{"formula": "isolated neutral V–Y diatomic system", "case": "lowest-energy electronic solution found, vs. two non-interacting atoms", "xc": "scalar-relativistic ωB97M-V", "remark": "not checked against measurements", "E_int at R = 0.6 Å [eV]": 869.0, "E_int at R = 0.7 Å [eV]": 518.2, "E_int at R = 0.8 Å [eV]": 308.9, "E_int at R = 0.9 Å [eV]": 186.4, "E_int at R = 1 Å [eV]": 117.3, "E_int at R = 1.1 Å [eV]": 73.17}
{"formula": "gas-phase reaction HfCp2Cl2 + B(OH)(OSiH3)2 → Hf(OB(OSiH3)2)Cp2Cl + HCl", "case": "second reactant: a molecular model of boron's hydroxyl; surface modeled: silica", "xc": "PBE0-D3(BJ)//ωB97X-D3(BJ)", "remark": "not checked against measurements", "ΔH of reaction at 298 K [kJ mol⁻¹]": 23.8}
{"formula": "Fe adatom on a free-standing h-BN monolayer with a 21.8° 5-7 grain boundary with N-N bonds", "xc": "RPBE on r2SCAN+rVV10 geometries", "remark": "the same calculation in r2SCAN+rVV10 missed its lab check", "maximum binding energy over all sites, relative to the free atom (positive = bound) [eV]": 1.47, "energy at the penetration transition state, referenced to the free atom [eV]": 0.97, "energy relative to an adatom on the pristine sheet at its deepest site [eV]": -1.62, "energy at the through-sheet saddle point with respect to an adatom on the defect-free sheet [eV]": 0.82}
{"formula": "one gold atom on a free-standing graphene sheet with a double-vacancy defect", "case": "at the relaxed adatom position", "xc": "r2SCAN+rVV10", "remark": "the spin state depends on the k-mesh", "Hirshfeld spin population of Au, N↑ − N↓ [μ_B]": 0.07, "M_tot [μ_B]": 1}
{"formula": "aqueous-phase reaction between H₂O and SiH(SiH₃)₃ forming Si(OH)(SiH₃)₃ and H₂", "case": "undissociated solutes at 1 mol L⁻¹ in pure water, no explicit solvent molecules", "xc": "DLPNO-CCSD(T)/CBS//B3LYP-D4 plus ωB97M-V/SMD solvation", "remark": "checked against only a few measurements", "reaction Gibbs energy ΔrG at 25 °C [kJ mol⁻¹]": -31.4}
{"formula": "Fd-3m germanium host with carbon impurities at 3.12% occupancy of the Ge site (1.4×10²¹ cm⁻³)", "case": "periodic dopants in the neutral charge state, undoped r2SCAN lattice vectors, spin-orbit effects omitted, bottom of the conduction band taken at L", "xc": "HSE06 on r2SCAN geometries", "remark": "not checked against measurements", "energy of the lowest split conduction-band-edge level in the doped crystal relative to the undoped edge [eV]": -0.463, "Bloch spectral weight of the lowest-lying level of the split CB edge [%]": 22, "doping-induced shift of the second-lowest level of the split conduction band edge [eV]": -0.063, "spectral weight of the second-lowest level of the split conduction band edge [%]": 69}
{"formula": "HF-induced Si–H bond breaking in the silicon model cluster Si(SiH₃)₃–H in water", "case": "3 more waters included explicitly, 1 mol dm⁻³ etchant, proceeds directly with no adduct", "xc": "ωB97M-V/C-PCM//B3LYP-D4", "remark": "this method missed its lab check", "Gibbs free energy barrier at 25 °C (largest rise from the reactants or any preceding minimum) [kJ mol⁻¹]": 117.1, "base-10 logarithm of the per-bond Eyring rate in s⁻¹ at 25 °C and an etchant concentration of 1 mol L⁻¹": -7.7}
{"formula": "CHOH on Br-precovered Mo(110) (5.3 Br/nm²)", "case": "slab cell with a surface area of 1.12 nm²", "xc": "rev-vdW-DF2", "remark": "the layer rearranges into a higher form than its reference, and a lower one may exist; an adsorbed state may be short-lived", "d_min(C–Mo), adsorbate C to surface Mo [Å]": 2.19, "d_min(H–Mo), adsorbate H to surface Mo [Å]": 1.85, "C–H bond distance in the adsorbate [Å]": 1.21, "C–O bond distance in the adsorbate [Å]": 1.39, "O–H bond distance in the adsorbate [Å]": 0.98}
{"formula": "amorphous indium zinc oxide with an atomic In:Zn ratio of 1:1", "case": "O atom (bonded to 3 In and 1 Zn; 3.58 Å from the defect) at interstitial H (charge -1; as a hydroxyl; nearest metals In at 2.6 Å, In at 2.6 Å, Zn at 2.7 Å, In at 2.7 Å and In at 2.9 Å)", "xc": "r2SCAN meta-GGA", "remark": "not checked against measurements; a learned potential made the glass; it may ionize in a larger cell; metals trap two of the electrons, and in HSE06 such forms are almost never as stable as charge +1; without the cell's charged background, about 0.2 eV higher per unit of positive charge; with the core hole its sign may differ", "initial-state O 1s core-level binding energy shift relative to the O average in the defect-free film [eV]": 0.33, "initial-state contribution to the O 1s binding energy shift, referenced to the same atom with no defect present [eV]": -0.02}
{"formula": "the aqueous oxidation of the Si-H bond of Si-H on the dimer of a nine-atom cage cut from Si(100) and capped with H (a cluster model of silicon) by HO2⁻", "case": "3 further explicit waters, etchant at 1 mol/L, multistep oxidation", "xc": "ωB97M-V/SMD//B3LYP-D4", "remark": "this method missed its lab check; probably too high, as this functional overestimates saddles with a long O-O bond", "gas-phase electronic component of the free-energy barrier at 25 °C [kJ mol⁻¹]": -45.0, "continuum solvation contribution to the Gibbs energy of activation at 25 °C [kJ mol⁻¹]": 81.1, "ΔZPE term of the free-energy barrier ΔG‡ at 25 °C [kJ mol⁻¹]": -0.6, "thermal correction to ΔH‡ at 25 °C (ZPE not included) [kJ mol⁻¹]": 2.4, "activation entropy term −TΔS‡ at 25 °C [kJ mol⁻¹]": 50.1}
{"formula": "gas-phase dissociation HfCp(NMe2)3⁺ → HfCp(NMe2)2⁺ + NMe2", "xc": "ωB97M-V//ωB97X-D3(BJ)", "remark": "not checked against measurements", "dissociation energy D_0 [eV]": 2.38}
{"formula": "gaseous SnMe2I⁺", "case": "cation of: iododimethyltin", "xc": "ωB97M-V//ωB97X-D3(BJ)", "spin degeneracy of the electronic ground state": 1}
{"formula": "Pd₅InP", "sg": "P4/mmm, no. 123", "case": "after r2SCAN structural relaxation", "xc": "GGA-PBEsol", "product of bulk resistivity and electron mean free path for current along a, with constant mean free path [×10⁻¹⁶ Ω m²]": 37.4, "c-axis ρ₀λ figure of merit in the constant-mean-free-path approximation [×10⁻¹⁶ Ω m²]": 21.9, "constant-mean-free-path ρλ (harmonic mean over the three principal axes) [×10⁻¹⁶ Ω m²]": 30.2}
{"formula": "amorphous phase of Zn₂SiO₄", "case": "reaction Zn-O + H2O → Zn-OH + H-O of one molecule with one Zn-O bond, at one 1.9 Å bond picked as typical, with the attacked Zn bonded to 4 O, and the leaving O to 1 Si and 2 Zn at angles of 113° and 119° to the bond, in the product", "xc": "r2SCAN+rVV10", "remark": "a learned potential made the glass; other bonds change too; the attacked bond doesn't fully break", "Zn–O distance (attacked atom to leaving atom) [Å]": 2.21, "interatomic distance from the attacked Zn center to the O of the reacting molecule [Å]": 1.99, "interatomic distance between the reacting molecule's O and the migrating H [Å]": 3.44, "d(O_leaving–H_transferred) [Å]": 1.05}
{"formula": "gas-phase reaction Al(N(CH3)2)2(dmap) → AlH(N(CH3)2)(dmap) + CH3NCH2", "case": "dmap: 1-dimethylamino-2-propoxide", "xc": "rev-vdW-DF2//PBE0-D3(BJ)", "remark": "not checked against measurements", "molar reaction enthalpy at 298 K [kJ mol⁻¹]": 148.8}
{"formula": "gaseous WF4(OH)", "case": "name: tetrafluoro(hydroxo)tungsten", "xc": "ωB97X-D3(BJ)", "minimum W–F distance between central atom and ligand [Å]": 1.832, "max. central atom-ligand distance d(W-F) [Å]": 1.906, "distance between the tungsten and oxygen atoms [Å]": 1.857, "smallest ∠(F–W–F) [degrees]": 90, "∠(F–W–F)_max [degrees]": 180, "minimum F-W-O angle [degrees]": 86}
{"formula": "aqueous deprotonation with ligand loss [Pb(OH)(H₂O)₄]⁺ → [Pb(OH)₂(H₂O)₂] + H₂O + H⁺", "xc": "ωB97M-V/SMD//B3LYP-D4 with 12 explicit outer waters", "remark": "this method missed its lab check; the method's mean absolute error on like measurements is 1.6 log units", "negative base-10 logarithm of the acid dissociation constant at 25 °C": 9.6, "standard Gibbs free energy change for the reaction at 25 °C [kJ mol⁻¹]": 54.6}
{"formula": "bare Rh(111) surface", "case": "I atom (bonded to 3 Rh of the surface; one of 2 alike) of reacted SiH2I2 (split into SiH (on Rh), H (on Rh) and 2 × I (on Rh)), surface concentration Γ = 1.01 nm⁻²", "xc": "RPBE ΔSCF on r2SCAN+rVV10 geometries", "remark": "its lab check passed, but had no case like this; other products may be lower", "binding energy of the I 3d5/2 photoemission line (zero at the Fermi level, calibrated using one measured line) [eV]": 619.78}
{"formula": "4H-carborundum", "case": "Zn_Si, 4H polytype, charge 0, spin 1, on the hexagonal site of Si, about Cs symmetry, nucleus: C with 4 Si at 1.89 to 1.90 Å, 2.95 Å from the atom with the most spin", "xc": "r2SCAN on HSE06 geometries", "site spin magnetisation (Voronoi-cell integration) [electrons]": 0.051}
{"formula": "bare (100) face of TiN", "case": "reaction Si2Cl6 → Si(SiCl3)Cl2* + Cl*, in-plane cell area 1.16 nm²", "xc": "r2SCAN+rVV10", "remark": "an unconfirmed saddle", "transition-state Bader charge of the reacting Ti atom [e]": 1.96, "transition-state Bader charge of the reacting Si atom [e]": 1.33, "transition-state Bader charge of the reacting Cl atom [e]": -0.66}
{"formula": "rutile tin(IV) oxide", "case": "Ga_Sn–V_O center, global-minimum configuration found for each charge state", "xc": "r2SCAN meta-GGA", "remark": "not checked against measurements", "lowest principal value of the elastic dipole tensor for q = +1, EF = E_VBM (positive = expansive) [eV]": -15.8, "intermediate principal value of the force dipole tensor (elastic dipole, positive for dilation of the crystal) in the +1 charge state, EF at the valence band top [eV]": -3.5, "elastic dipole tensor, max. principal value (q = +1, EF at VBM, > 0 for expansion) [eV]": 5.2}
{"formula": "titanium disilicide", "sg": "Cmcm, no. 63", "case": "Ti excess of 0.2 at.%", "xc": "r2SCAN + transition-state theory with r2SCAN vibrations", "remark": "this method missed its lab check on diffusion in compounds; leaves out a mechanism that could be faster; a lower path may exist", "activation energy for net-transport (non-tracer) diffusion of Si along the c axis at 300 °C [eV]": 0.34, "log10 D_Si (cm²/s) at 100 °C, ∥ c, net transport, not tracer": -9.3, "log10 D_Si (cm²/s) at 300 °C, ∥ c, net transport, not tracer": -7.5, "log10 D_Si (cm²/s) at 400 °C, ∥ c, net transport, not tracer": -7.1, "c-axis diffusion prefactor D0 for net mass transport of Si (non-tracer) [cm²/s]": 3e-05, "ΔV* for Si diffusion ∥ c (net transport, not tracer) [atomic volumes]": 0.43}
{"formula": "Si-Ge bond breaking by HF(aq) in SiGe modeled as a SiH(OH)₂-GeH₃ cluster", "case": "microsolvated by 3 extra waters, 1 mol/L etchant, associative route", "xc": "ωB97M-V/C-PCM//B3LYP-D4", "remark": "this method missed its lab check; ωB97M-V's barriers for Ge and SiGe are far above those from measured etch rates", "Gibbs free energy barrier at 25 °C (largest rise from the reactants or any preceding minimum) [kJ mol⁻¹]": 66.0, "base-10 logarithm of the per-bond Eyring rate in s⁻¹ at 25 °C and an etchant concentration of 1 mol L⁻¹": 1.2}
{"formula": "InGaZnO₄ (amorphous)", "case": "In atom (bonded to 5 O; 3.26 Å from the defect) at an O vacancy holding two H (charge 0; as two H on metals; the missing O was bonded to 1 In, 1 Ga and 1 Zn; nearest metals Ga at 1.8 Å, Zn at 2.2 Å, In at 2.3 Å, Zn at 2.8 Å and Ga at 3.6 Å)", "xc": "r2SCAN meta-GGA", "remark": "not checked against measurements; a learned potential made the glass; includes a lasting rearrangement of the glass; with the core hole its sign may differ", "initial-state In 1s core-level binding energy shift relative to the In average in the defect-free film [eV]": -0.18, "initial-state contribution to the In 1s binding energy shift, referenced to the same atom with no defect present [eV]": -0.58}